First-principles data

Crystal & Space group & Functional & Remark & Result \\
\hline
FeRh$_{2}$Cu & No. 225 & r2SCAN + spin-orbit coupling & - & orbital moments (spins along [1 1 −1], Fe) 0.058 μB; orbital moments (spins along [1 1 −1], Rh) 0.033 μB; orbital moments (spins along [1 −1 0], Fe) 0.058 μB; orbital moments (spins along [1 −1 0], Rh) 0.040 μB \\
UPTe & I4/mmm & DFT (r2SCAN) & has imaginary modes & most imaginary phonon frequency -104 cm-1; highest phonon frequency 325 cm-1 \\